## non-crystalline SiO2 with 4.1 surface OH groups per square nanometer, trimethylaluminium adsorbed on a full inhibitor layer of acetic acid (bound by AcOH + OH* → C2H3O2* + H2O; 3.4 per nm²), A = 1.45 nm² per cell
transition-state theory on ωB97M-V//r2SCAN+rVV10 results
remark: not checked against measurements; one patch of a glass that a learned potential made; the slab has a lower form; with estimated vibrations
Arrhenius activation energy of molecular desorption (250 °C): 1.20 eV
log10 of the rate constant of molecular desorption in s⁻¹ (150 °C): 4.6
log10 of the rate constant of molecular desorption in s⁻¹ (250 °C): 7.3
log10 of the rate constant of molecular desorption in s⁻¹ (350 °C): 9.1